Calculated properties

At the ωB97X-D3(BJ) level, gaseous ZrCl2(OMe)2⁺ (doublet, cation of: dichlorodimethoxozirconium) shows a Hirshfeld charge on the Zr atom of 0.85 e, a Hirshfeld charge on each Cl atom of -0.11 e, a least positive Hirshfeld charge on one methoxo ligand of -0.01 e, a most positive Hirshfeld charge on one methoxo ligand of 0.39 e, a Hirshfeld spin population on the Zr atom of 0.01 and a Hirshfeld spin population on each Cl atom of 0.01. According to LAK on r2SCAN geometries, an O atom (bonded to 3 In and 1 Ga at 2.08 to 2.25 Å) in amorphous indium gallium zinc oxide with an atomic ratio of In:Ga:Zn = 2:1:2 (defect-free, melt-quenched sample 3) (remark: such values missed their lab check; a learned potential made the glass) has a quadrupole coupling C_Q of ¹⁷O of 1.76 MHz.